First-principles data

crystal, symmetry, system, method, remark, result
Si–O bond cleavage in Si(OSiH3)F2-OSiH3 (a cluster model of SiO2) by HF in aqueous solution, -, "3 further explicit waters, etchant at 1 mol/L, associative path", r2SCAN-D4/SMD//B3LYP-D4, "this method missed its lab check; in ωB97M-V/SMD it lies below a neighboring minimum, so is no barrier from that side", ΔG(separated reactants → TS2) at 25 °C (H transfer) 26.3 kJ mol⁻¹
a Si vacancy near the interface of SiO2 on 4H-SiC(11-20), -, "5.3 Å into the 4H-SiC from interface 2, at a site bonded to 4 C", HSE06 hybrid DFT, one site in one model; this method missed its lab check, "thermodynamic transition level ε(-2/-3) relative to the valence band maximum of amorphous SiO2 4.98 eV; EC − Et (-2/-3, a-SiO2) 2.49 eV"
gas-phase ligand exchange via proton transfer Zn(C2H5)2 + (CH3)2NNH2 → Zn(CH3N(CH3)NH)(C2H5) + C2H6, -, -, ωB97M-V//ωB97X-D3(BJ), -, quantum tunnelling correction factor at 100 °C from the Eckart model for the highest transition state 7.7; quantum tunnelling correction factor at 200 °C from the Eckart model for the highest transition state 3; quantum tunnelling correction factor at 300 °C from the Eckart model for the highest transition state 2.1; quantum tunnelling correction factor at 400 °C from the Eckart model for the highest transition state 1.7
wurtzite Al0.75Sc0.25N with hafnium substituted on 6.25% of cation sites and a compensating cation-vacancy concentration of 2.08% of cation sites, -, "(0001) film at -2% biaxial strain, one quasi-random Al32Sc12Hf3N48 cell, single domain", r2SCAN+rVV10, this method missed its lab check, "d33,f (clamped film, out-of-plane) 9.12 pm/V"
gaseous CuCl(OH2)⁻, -, "doublet, in loosely held pieces, anion of: aquachlorocopper", ωB97X-D3(BJ), -, energy of zero-point vibrations 0.669 eV; harmonic frequency of the softest vibrational mode 52 1/cm; highest harmonic frequency ω_max 3840 1/cm
Al, "Fm-3m, no. 225", "in compression along [110], other stresses relaxed", r2SCAN meta-GGA, past the first instability in r2SCAN, smallest eigenvalue ρv² of the acoustic tensor under 14% compressive strain -3.8 GPa; smallest eigenvalue ρv² of the acoustic tensor under 16% compressive strain -18.7 GPa; smallest eigenvalue ρv² of the acoustic tensor under 25% compressive strain -84.2 GPa
TiSi2, Fddd, "C54 structure, axes b < a < c, in biaxial tension in (010), equal strains in the plane, free along its normal", RPBE, not checked against measurements; in r2SCAN an instability sets in before the peak, ideal biaxial strength (first maximum of the true stress) 19.5 GPa; nominal equibiaxial strain at the stress maximum 14 %
reaction CCCC* → CCC* + C* on Al-terminated θ-CuAl2(001), -, -, harmonic transition-state theory on rev-vdW-DF2, this method missed its lab check on barriers; a much lower path may exist, log10(kf/s⁻¹) at 200 °C -1.5; log10(kf/s⁻¹) at 300 °C 1.0; log10(kf/s⁻¹) at 400 °C 2.8
reaction Al(C2H5)2(acac)* → Al(C2H5)(acac)* + C2H5* on Al/Ni-terminated NiAl(110), -, acac: acetylacetonate, optB88-vdW//rev-vdW-DF2, this method puts whole depositions too far uphill, "reaction energy relative to isolated adsorbed species, without coadsorbate interactions -0.12 eV"
H interstitial in amorphous Ga-Zn-O (Ga:Zn = 5:1), -, 174-atom sample no. 3, HISS + transition-state theory with r2SCAN prefactors, "a learned potential made the glass; the activation energy is too high, to judge by measurements", "log10 of the effective defect diffusivity in cm²/s at 100 °C, Fermi level at the conduction band minimum, including trapping at charge -1 -28.0; log10 of the effective defect diffusivity in cm²/s at 200 °C, Fermi level at the conduction band minimum, including trapping at charge -1 -22.4; log10 of the effective defect diffusivity in cm²/s at 300 °C, Fermi level at the conduction band minimum, including trapping at charge -1 -18.7; log10 of the effective defect diffusivity in cm²/s at 400 °C, Fermi level at the conduction band minimum, including trapping at charge -1 -16.0"
gas-phase reaction e + SiF(OH)3 → Si(OH)3 + F⁺ + 2e, -, -, ωB97M-V//ωB97X-D3(BJ), not checked against measurements, 0 K thermochemical limit for the reaction 24.49 eV
gas-phase reaction SbH3 → SbH2 + H, -, -, r2SCAN-D4//PBE0-D3(BJ), -, BDE at 298 K 270.4 kJ mol⁻¹
"Ir(211)-mediated conversion of Ir(cyclo[C(CH2)CHCHCHCH])(1,3-CHD)* to Ir(1,3-CHD)* and cyclo[C(CH2)CHCHCHCH]*", -, "chd: 1,3-cyclohexadiene", r2SCAN+rVV10//rev-vdW-DF2, this method puts whole depositions too far uphill; a pose with a barely broken bond is lower, "reaction energy relative to isolated adsorbed species, without coadsorbate interactions -0.76 eV"
"H loss from cyclo[C(CH2CH3)CH2CH2CH2CH2CH]* to the surface, giving cyclo[C(CH2CH3)CH2CH2CH2CHCH]* + H*, on Mo(111)", -, -, rev-vdW-DF2, this method missed its lab check, barrier height from the adsorbed reactant to the transition state 0.16 eV; ETS − E(gas-phase reactant) -1.31 eV
AsPd5Tl, "P4/mmm, no. 123", r2SCAN structure, LAK + Boltzmann transport with a constant mean free path, not checked against measurements, "relative resistivity change in a transverse magnetic field (orbital effect, averaged over three axes, B times mean free path of 100 T nm) 1.8 %; relative resistivity change in a transverse magnetic field (orbital effect, averaged over three axes, B times mean free path of 1000 T nm) 46 %; relative resistivity change from orbital motion in a longitudinal magnetic field, averaged over three axes at Bℓ = 100 T nm 0.38 %; relative resistivity change from orbital motion in a longitudinal magnetic field, averaged over three axes at Bℓ = 1000 T nm 9.5 %"
bare TiN(100), -, "C atom (bonded to 3 H and Al) of intact adsorbed AlMe2Cl, coverage 0.86 per nm²", r2SCAN+rVV10, -, d(C–H) 1.10 angstrom; d(C–Al) 1.97 angstrom; perpendicular height above the outermost heavy atom of the adsorbate-free substrate 2.9 angstrom
bixbyite In2O3, -, "S_{O}, net spin 0 μB at charge +6 and 1 μB at charge +5", HISS, it has rearranged away from the named sites; the same atoms are lower as another defect; one charge is never the lowest (negative U); an unsure charge correction; such values missed their lab check, "reorganisation energy λ for q = +6, starting at the q = +5 equilibrium geometry 3.78 eV"
reaction SiI2* → SiI* + I* on Si-terminated ZrSi2(021) (axes c < a < b), -, -, optB88-vdW//rev-vdW-DF2, not checked against measurements, "reaction energy relative to isolated adsorbed species, without coadsorbate interactions -1.00 eV"
low-density amorphous SiO2, -, "one triplet O2 molecule, at one cell's lowest site, centred 3.25 Å from the nearest atom of the undisturbed glass, closest contact O to O 3.19 Å", PBE0-D3(BJ) on r2SCAN+rVV10 geometries, not checked against measurements; the glass is a bond-switching model; the search can miss sites where the gas takes an electron or reacts, "dissolution energy (referenced to the free gas, negative if favorable) -0.21 eV"
wurtzite AlN with Ga on 16.7% of the cation sites and La on 16.7% of the cation sites, -, "stress-free, one quasi-random Al32Ga8La8N48 cell, single domain", r2SCAN+rVV10, -, clamped-ion piezoelectric coefficient e33 -0.67 C/m2; internal-strain contribution to the piezoelectric constant e33 1.84 C/m2; C33 (clamped-ion) 396 GPa
an extra Ta atom in amorphous TaC, -, "relaxed from the largest voids, mean over sites", r2SCAN meta-GGA, a learned potential made the glass, "Bader effective charge of Ta at its stable site, positive for electron loss 1.41 e; Bader atomic volume of Ta in the relaxed resting position 13.3 Å^3; atomic magnetic moment of Ta at a local energy minimum 0.0 μB; equilibrium distance between Ta and the closest atom 2.15 angstrom"
gaseous As(OH), -, name: hydroxoarsenic, ωB97X-D3(BJ), -, energy of zero-point vibrations 0.338 eV
inward diffusion of O at the Ni-terminated δ-Ni2Si(100) surface, -, "axes b < a < c, the most weakly bound atom of an adsorbed layer of 5.7 O atoms/nm² (3 per cell), with the others left on the surface, from its most stable site up to 2.15 Å deep to that 2.15 to 4.3 Å deep", RPBE + harmonic transition-state theory on rescaled rev-vdW-DF2 geometries and vibrations, "not checked against measurements; a whole plane shifted sideways, so it may depend on the slab's size", log₁₀ rate constant (s⁻¹) at 200 °C -9.1; log₁₀ rate constant (s⁻¹) at 300 °C -5.3; log₁₀ rate constant (s⁻¹) at 400 °C -2.6
"slab model of the orthorhombic Pca21 Hf0.5Zr0.5O2 (101) surface (free-standing, 4 cation layers)", -, "polar axis c, Hf and Zr in alternate planes, with 1 × (OH⁻ added on the positive face and H⁺ added on the negative face) per 37 Å² cell", one-shot HSE06 on r2SCAN+rVV10 orbitals and geometries, not checked against measurements, "surface energy per unit area (mean of both faces, relative to the crystal and free H2O at 0 K) 1.17 J/m²; relative energy (references: bulk monoclinic P21/c and free H2O, 0 K) 736.7 meV per cation; polymorph energy of the bulk from which the slab was cut, measured from the monoclinic (P21/c) bulk 66.1 meV per cation; H2O adsorption energy per pair of charges placed on the faces, relative to the clean slab (negative if exothermic) -2.429 eV"